1. In4Ga2Se3S3, nanosheet: SCAN (remark: doubtful: it includes the strain energy of another functional's geometry) enthalpy of mixing from the two-dimensional end members In2GaSe3 and In2GaS3 of the same structure type 5.907 meV atom⁻¹